Computed values

* Mo(110) without adsorbates, one impact of a neutral 50 eV Ar atom, projectile launched perpendicular to the surface, aimed to miss top-layer molybdenum by 0.87 Å and molybdenum 2.1 Å deep by 0.84 Å, 0 K substrate, depths taken from the highest host atom, negative above it: r²SCAN molecular dynamics (remark: one trajectory, not a mean) E$_{kin}$ of the projectile at 0.8 fs 50.03 eV, E$_{kin}$ of the projectile at 5 fs 50.00 eV, E$_{kin}$ of the projectile at 9.2 fs 49.80 eV, E$_{kin}$ of the projectile at 13.4 fs 48.77 eV, E$_{kin}$ of the projectile at 17.7 fs 41.60 eV, E$_{kin}$ of the projectile at 23 fs 18.44 eV
* amorphous In-Ga-Zn oxide (In:Ga:Zn = 1:3:2), O atom (bonded to 1 In and 2 Zn; to 1 In and 3 Zn without the defect; 3.45 Å from the defect) at an O vacancy with one H 3.9 Å away (charge -1; as H on metal; the missing O was bonded to 2 Ga and 1 Zn; the metals nearest to the vacant site are Zn at 1.2 Å, Ga at 1.8 Å, Ga at 2.2 Å, Zn at 3.1 Å and Zn at 3.6 Å): LAK on r²SCAN geometries (remark: such values missed their lab check; a learned potential made the glass; metals trap two of the electrons, and in HSE06 such forms are almost never as stable as charge +1; includes a lasting rearrangement of the glass) C_Q(¹⁷O) -5.37 MHz
* α-AlF$_3$(11-20) surface, reaction Al(C2H5)2* + F* + C2H6(g) → Al(C2H5)3* + HF(g) at a top Al atom (originally bonded to 5 F), 1.39 nm² surface cell: ωB97M-V//r²SCAN+rVV10 (remark: not checked against measurements; a state may be metastable) reaction energy ΔE for taking up the ligand 2.62 eV
* θ-Al$_2$O$_3$ (space group C2/m, No. 12), Pd diffusing interstitially, path: the lowest for long-range travel along one line, charge 0: r2SCAN (remark: not checked against measurements) migration energy barrier 0.29 eV, migration volume ΔV$_m$ = ∂E$_m$/∂P -1.2 Å³, dE_m/dε for in-plane biaxial strain, (001) plane (ε > 0 in tension) 13 meV/%, slope of the hopping barrier versus tensile strain for uniaxial loading along [100] -4 meV/%
* distorted cubic TaN(100) without adsorbates, surface Ta atom (bonded to 5 N, and to N of the adsorbate; 0.3 Å below the adsorbate-free surface's top heavy atom; Ta-N 2.08 to 2.45 Å, Ta-adsorbate N 1.93 Å) beside reacted W(NtBu)2(NMe2)2 (split into C10H24N3W (on N and Ta) and C2H6N (on Ta)), θ = 0.65 nm⁻²: PBEsol ΔSCF on r²SCAN+rVV10 geometries (remark: its lab check passed, but had no case like this; the thin slab distorts; the surface is metastable, as it has a lower form; the slab is probably too thin, so it may be 0.4 eV off; other products may be lower) Ta 4f7/2 CLS relative to the substrate component 0.43 eV
* (111)-oriented CoSi$_2$ with a bare surface ending in the atomic planes Si, Co, Si, W atom (bonded to O and 4 Cl, and to Si and Co of the surface) of intact adsorbed WOCl4, θ = 0.91 nm⁻²: PBEsol ΔSCF on r²SCAN+rVV10 geometries (remark: not checked against measurements; partly dissociated, with a bond stretched by over 18%; at best metastable, as a reacted form is lower; less sure for a transition metal in a compound) work-function-corrected W 4f7/2 binding-energy shift (φ of the adsorbate-free surface added) relative to W coordinated by O and 4 Cl in the free WOCl$_4$ molecule -4.92 eV
* diamond cubic Si (space group Fd-3m, No. 227), Bi–S defect pair ($\mathrm{Bi_{Si}}$–$\mathrm{S_{Si}}$), energetically preferred configuration in each charge state: r2SCAN E(0/1+) - E$_{VBM}$ 0.68 eV, pressure coefficient of the energy separation from the VBM up to the (+1/0) level -6 meV/GPa, pressure coefficient of the depth of the (+1/0) charge transition level below the conduction band edge -12 meV/GPa
* bixbyite In$_2$O$_3$ (space group Ia-3, No. 206), Mg–vacancy defect pair ($\mathrm{Mg_{In}}$–$\mathrm{V_{In}}$), at In sites with 6 O neighbors (average 2.18 Å) and 6 O neighbors (average 2.19 Å), spin moment 4 μB in the +2 charge state and 3 μB in the +1 charge state: HSE06 (remark: the same atoms are lower as another defect; such energies were too low in their lab check) E$_{em}$ for electron capture at q = +2 (vertical, if radiative) 1.10 eV